1. Cu1 Mg2 O3 (Immm): PBE volume 10 Å³/atom
2. Ge1 N8 Pb1 Si4 (F4̄3m): PET-MAD-S 1.6+D3(BJ) (machine-learned potential) bulk modulus 252 GPa
3. Mo3 O12 W1, 2D slab, in-plane uniaxial ε = +2%, ⊥ shortest lattice translation: HSEsol (remark: doubtful) ionization potential 9.1 eV
4. Cr1 P1 Se4, 2D slab, +6% in-plane biaxial strain: HSE06 largest spin moment on one atom 3.222 μB